Calculated properties

Q: What does DD-PBE0 on HSE06 geometries give for a complex of a Zn substitutional on Al and a Hf substitutional on Al in alpha-aluminum(III) oxide (R-3c, rhombohedral) (charge -1, spin 1/2, about C1 symmetry, nucleus: Al with 6 O at 1.78 to 2.01 Å, 3.63 Å from the atom with the most spin)?
A: The ²⁷Al quadrupolar coupling constant is -6.83 MHz and the Voronoi spin population of the atom is 0.005 electrons.

Q: What does PBEsol on HSE06 geometries give for Cd on Al's site in wurtzite AlN (P63mc) (charge +1, spin 1, about C1 symmetry, nucleus: Al with 4 N at 1.88 to 1.90 Å, 1.9 Å from the atom with the most spin, mean of 2 alike)?
A: The ²⁷Al quadrupolar coupling constant is 3.86 MHz and the Voronoi spin population of the atom is 0.002 electrons.